Calculated properties

Compound  Symmetry  System  Functional  Remark  Result
KBr$_2$  C2/m, #12  +4.5% isotropic strain within the (100) plane  PBEsol  -  strain energy per atom 5.734 meV/atom; average in-plane stress (tensile positive) 0.494 GPa
SrCO$_3$  R3m, #160  -2.25% isotropic strain within the (11$\bar{2}$0) plane  PBEsol  -  strain energy per atom 5.210 meV/atom; average in-plane stress (tensile positive) -2.821 GPa
CuPt-ordered InGaP$_2$  R3m, #160  +2% isotropic strain within the (10$\bar{1}$0) plane  BEEF-vdW  -  strain energy per atom 7.506 meV/atom; average in-plane stress (tensile positive) 2.520 GPa
AgCu$_2$I$_4$  P$\bar{4}$2m, #111  (001)-plane biaxial strain: +2.4%, cell clamped out of plane  HSE06  -  strain energy per atom 4.671 meV/atom; average in-plane stress (tensile positive) 0.929 GPa
Cs$_2$AgAuTe$_2$  P$\bar{6}$m2, #187  +1% [0001] uniaxial strain, lateral dimensions fixed  BEEF-vdW  -  strain energy per atom 0.294 meV/atom; σ$_{uniaxial}$ (tensile > 0) 0.271 GPa
Li$_2$InAlSeS$_3$  P1, #1  +0.8% isotropic strain within the (001) plane  PET-MAD-S 1.6 (machine-learned potential)  -  strain energy per atom 0.383 meV/atom; average in-plane stress (tensile positive) 0.343 GPa
SrPdH$_4$  Immm, #71  +4.5% shear, axes [001] and [100]  LDA  -  strain energy per atom 1.038 meV/atom; shear stress component 0.643 GPa
2H-WS$_2$  -  +1.5% axial strain in the [11$\bar{2}$0] direction  rev-vdW-DF2  -  strain energy per atom 2.685 meV/atom; σ$_{uniaxial}$ (tensile > 0) 3.252 GPa
AlGaTe$_3$  Cc, #9  -1% isotropic strain within the (100) plane  LDA  -  strain energy per atom 1.629 meV/atom; average in-plane stress (tensile positive) -0.823 GPa
rock-salt CaO  Fm-3m  +1% biaxial strain in the (110) plane  PET-OMat-S+D3(BJ) (machine-learned potential)  -  strain energy per atom 1.999 meV/atom; average in-plane stress (tensile positive) 2.305 GPa
zinc-blende MgSe  F$\bar{4}$3m, #216  +3% isotropic strain within the (001) plane  PBEsol  -  strain energy per atom 5.301 meV/atom; average in-plane stress (tensile positive) 1.036 GPa
tetradymite-type Bi2Te2Se  R-3m  +3% uniaxial strain along [1-100]  r2SCAN+D3(BJ)-ATM  -  strain energy per atom 5.188 meV/atom; σ$_{uniaxial}$ (tensile > 0) 1.698 GPa
ZrPtSn  F$\bar{4}$3m, #216  +3% axial strain in the [001] direction  WC  -  strain energy per atom 8.388 meV/atom; σ$_{uniaxial}$ (tensile > 0) 4.308 GPa
BaAu$_2$P$_4$  Fddd, #70  +1% isotropic strain within the (010) plane  PBEsol  -  strain energy per atom 0.715 meV/atom; average in-plane stress (tensile positive) 0.521 GPa
MgZnPbSnS4  P2/m  +2.4% uniaxial strain along [010]  PBEsol  -  strain energy per atom 2.434 meV/atom; σ$_{uniaxial}$ (tensile > 0) 1.549 GPa
CsRbNa$_2$Ti$_2$O$_6$  Amm2, #38  +3.6% [100] uniaxial strain, lateral dimensions fixed  PBEsol  -  strain energy per atom 12.48 meV/atom; σ$_{uniaxial}$ (tensile > 0) 7.106 GPa
In4NSbPAs  Cm  +1.5% uniaxial strain along [010], other dimensions held  HSE06  -  strain energy per atom 2.077 meV/atom; σ$_{uniaxial}$ (tensile > 0) 1.754 GPa
Bi$_3$SbSe$_2$Te$_4$  R3m, #160  +1.5% axial strain in the [1$\bar{1}$00] direction  GFN1-xTB (tight binding)  -  strain energy per atom 0.875 meV/atom; σ$_{uniaxial}$ (tensile > 0) 0.662 GPa
CaZnOS  P6$_3$mc, #186  +0.75% axial strain in the [11$\bar{2}$0] direction  PBEsol  -  strain energy per atom 0.297 meV/atom; σ$_{uniaxial}$ (tensile > 0) 0.750 GPa
RbPbTlBr$_6$  P312, #149  (11$\bar{2}$0)-plane biaxial strain: +1.5%, cell clamped out of plane  PBEsol+D3  doubtful: it relaxed to a cell whose proportions differ from the given one's by over 8%  strain energy per atom 2.001 meV/atom; average in-plane stress (tensile positive) 0.572 GPa
Cd2Hg4STe5  P3m1  +0.5% uniaxial strain along [1-100]  SOGGA  -  strain energy per atom 0.054 meV/atom; σ$_{uniaxial}$ (tensile > 0) 0.145 GPa
ScGaAl$_2$N$_4$  Pmm2, #25  +1% isotropic strain within the (001) plane  r²SCAN  -  strain energy per atom 1.533 meV/atom; average in-plane stress (tensile positive) 2.082 GPa
Ni$_2$CuSn  I4/mmm, #139  +1% isotropic strain within the (001) plane  PET-MAD-S 1.6 (machine-learned potential)  -  strain energy per atom 0.714 meV/atom; average in-plane stress (tensile positive) 0.820 GPa
WAlO4  C2/m  +1% biaxial strain in the (001) plane  r²SCAN  -  strain energy per atom 2.666 meV/atom; average in-plane stress (tensile positive) 4.267 GPa